In$_{4}$Si$_{3}$GeO$_{14}$ (P1, #1) by HSE (remark: doubtful: the cell and its end members may not have kept one structure) → energy of mixing from In2Si2O7 and In2Ge2O7 in the P21/c structure 3.917 meV/atom